Computed values

We ran DFT-r2SCAN on the Hf4NiAs (1 1 1) surface (I422, No. 97) (NSP calculation) and found that its surface energy is 2.03 J/m².